Computed values

At the PBEsol on HSE06 geometries level, Sr on Hf's site next to Ta on Hf's site in monoclinic HfO2 in P21/c (charge -2, spin 1/2, about C1 symmetry, nucleus: O with 3 Hf at 2.06 to 2.33 Å and 1 Ta at 2.29 Å, 2.29 Å from the atom with the most spin) (remark: the sign means little, as η is near 1) shows a quadrupole coupling eQVzz/h of ¹⁷O of 1.15 MHz.